Calculated properties

- InAl4BAs6 (P3m1), Ge substituting for As (site 4 of 6), 1 in 24: DFT-HSE06 calculated electronic gap between occupied and empty levels 0.000 eV
- orthorhombic ZnSnPSb (I2₁2₁2₁), Se substituting for P, 1 in 8: PBEsol+D3 calculated electronic gap between occupied and empty levels 0.000 eV
- monoclinic Ga₆NP₂As₃ (Pm), Zn substituting for Ga (site 6 of 6), 1 in 12: TM calculated electronic gap between occupied and empty levels 0.000 eV
- triclinic In₂AsSb (P1): DFT (LDA) calculated electronic gap between occupied and empty levels 0.000 eV